According to LAK, CsLiTeBr$_5$Cl (space group P1) (remark: doubtful: it includes the strain energy of another functional's geometry) has an energy of mixing from CsLiTeCl6 and CsLiTeBr6 in the P312 structure of -1.736 meV/atom.

At the DFT-LDA level, CsLiTeBr$_4$Cl$_2$ (space group C2) shows an energy of mixing from CsLiTeCl6 and CsLiTeBr6 in the P312 structure of -1.677 meV/atom.